InSiS$_{3}$ (C2/m)
functional: r²SCAN+rVV10
ratio of bulk modulus to shear modulus: 1.81
speed of longitudinal sound waves: 4.02 km s⁻¹
transverse sound velocity: 2.27 km s⁻¹
v$_{m}$: 2.52 km s⁻¹
characteristic Debye temperature Θ: 269 K
minimum lattice thermal conductivity: 0.61 W m-1 K-1

Sr$_{2}$CeThP$_{4}$ (P2/m)
functional: r²SCAN+rVV10
ratio of bulk modulus to shear modulus: 1.61
speed of longitudinal sound waves: 4.98 km s⁻¹
transverse sound velocity: 2.90 km s⁻¹
v$_{m}$: 3.22 km s⁻¹
characteristic Debye temperature Θ: 320 K
minimum lattice thermal conductivity: 0.67 W m-1 K-1

La3Pt4Cu2 (C2/m)
functional: r2SCAN
remark: metallic, and in good metals electrons carry most of the heat
ratio of bulk modulus to shear modulus: 5.52
speed of longitudinal sound waves: 3.37 km s⁻¹
transverse sound velocity: 1.29 km s⁻¹
v$_{m}$: 1.46 km s⁻¹
characteristic Debye temperature Θ: 155 K
minimum lattice thermal conductivity: 0.42 W m-1 K-1

Hf$_{2}$Pd$_{2}$GaBi (I$\bar{4}$2d)
functional: r2SCAN
ratio of bulk modulus to shear modulus: 2.33
speed of longitudinal sound waves: 4.20 km s⁻¹
transverse sound velocity: 2.19 km s⁻¹
v$_{m}$: 2.45 km s⁻¹
characteristic Debye temperature Θ: 266 K
minimum lattice thermal conductivity: 0.63 W m-1 K-1

La2BiO5 (C2)
functional: r2SCAN
ratio of bulk modulus to shear modulus: 2.67
speed of longitudinal sound waves: 4.49 km s⁻¹
transverse sound velocity: 2.24 km s⁻¹
v$_{m}$: 2.52 km s⁻¹
characteristic Debye temperature Θ: 292 K
minimum lattice thermal conductivity: 0.76 W m-1 K-1

ZrTiTe$_{4}$ (C2/m)
functional: r²SCAN+rVV10
remark: metallic, and in good metals electrons carry most of the heat
ratio of bulk modulus to shear modulus: 1.45
speed of longitudinal sound waves: 2.99 km s⁻¹
transverse sound velocity: 1.79 km s⁻¹
v$_{m}$: 1.98 km s⁻¹
characteristic Debye temperature Θ: 192 K
minimum lattice thermal conductivity: 0.39 W m-1 K-1

Sc$_{6}$FeTe$_{2}$ (P$\bar{6}$2m)
functional: r2SCAN
remark: metallic, and in good metals electrons carry most of the heat
ratio of bulk modulus to shear modulus: 1.67
speed of longitudinal sound waves: 5.11 km s⁻¹
transverse sound velocity: 2.95 km s⁻¹
v$_{m}$: 3.28 km s⁻¹
characteristic Debye temperature Θ: 348 K
minimum lattice thermal conductivity: 0.78 W m-1 K-1

SrRuAl$_{4}$ (Pmma)
functional: r2SCAN
remark: metallic, and in good metals electrons carry most of the heat
ratio of bulk modulus to shear modulus: 1.42
speed of longitudinal sound waves: 5.35 km s⁻¹
transverse sound velocity: 3.22 km s⁻¹
v$_{m}$: 3.56 km s⁻¹
characteristic Debye temperature Θ: 390 K
minimum lattice thermal conductivity: 0.89 W m-1 K-1

(VO)2P2O7 (Pbcn)
functional: r²SCAN+U
ratio of bulk modulus to shear modulus: 1.11
speed of longitudinal sound waves: 6.84 km s⁻¹
transverse sound velocity: 4.37 km s⁻¹
v$_{m}$: 4.80 km s⁻¹
characteristic Debye temperature Θ: 634 K
minimum lattice thermal conductivity: 1.7 W m-1 K-1

PdTeSe$_{4}$ (C2/m)
functional: r²SCAN+rVV10
remark: metallic, and in good metals electrons carry most of the heat
ratio of bulk modulus to shear modulus: 1.33
speed of longitudinal sound waves: 2.80 km s⁻¹
transverse sound velocity: 1.72 km s⁻¹
v$_{m}$: 1.89 km s⁻¹
characteristic Debye temperature Θ: 193 K
minimum lattice thermal conductivity: 0.41 W m-1 K-1

Sr$_{2}$LaTaO$_{6}$ (P2$_{1}$/c)
functional: r2SCAN
ratio of bulk modulus to shear modulus: 2.26
speed of longitudinal sound waves: 5.72 km s⁻¹
transverse sound velocity: 3.02 km s⁻¹
v$_{m}$: 3.37 km s⁻¹
characteristic Debye temperature Θ: 407 K
minimum lattice thermal conductivity: 1.1 W m-1 K-1

C$_{22}$H$_{26}$F$_{4}$I$_{2}$N$_{4}$O$_{2}$ (P$\bar{1}$)
functional: r²SCAN+rVV10
ratio of bulk modulus to shear modulus: 2.15
speed of longitudinal sound waves: 3.32 km s⁻¹
transverse sound velocity: 1.78 km s⁻¹
v$_{m}$: 1.99 km s⁻¹
characteristic Debye temperature Θ: 277 K
minimum lattice thermal conductivity: 0.84 W m-1 K-1

ScMn$_{2}$Ga$_{4}$ (I4/mmm)
functional: r2SCAN
remark: metallic, and in good metals electrons carry most of the heat
ratio of bulk modulus to shear modulus: 1.60
speed of longitudinal sound waves: 5.07 km s⁻¹
transverse sound velocity: 2.96 km s⁻¹
v$_{m}$: 3.28 km s⁻¹
characteristic Debye temperature Θ: 391 K
minimum lattice thermal conductivity: 0.98 W m-1 K-1

IrZn$_{3}$ (I4/mmm)
functional: r2SCAN
remark: metallic, and in good metals electrons carry most of the heat
ratio of bulk modulus to shear modulus: 2.99
speed of longitudinal sound waves: 4.52 km s⁻¹
transverse sound velocity: 2.18 km s⁻¹
v$_{m}$: 2.45 km s⁻¹
characteristic Debye temperature Θ: 305 K
minimum lattice thermal conductivity: 0.87 W m-1 K-1

LuBiO$_{3}$ (R3c)
functional: r2SCAN
ratio of bulk modulus to shear modulus: 1.91
speed of longitudinal sound waves: 3.26 km s⁻¹
transverse sound velocity: 1.81 km s⁻¹
v$_{m}$: 2.02 km s⁻¹
characteristic Debye temperature Θ: 243 K
minimum lattice thermal conductivity: 0.62 W m-1 K-1

Pb$_{5}$V$_{3}$O$_{12}$Cl (P6$_{3}$/m)
functional: r2SCAN
ratio of bulk modulus to shear modulus: 2.08
speed of longitudinal sound waves: 3.43 km s⁻¹
transverse sound velocity: 1.85 km s⁻¹
v$_{m}$: 2.07 km s⁻¹
characteristic Debye temperature Θ: 243 K
minimum lattice thermal conductivity: 0.62 W m-1 K-1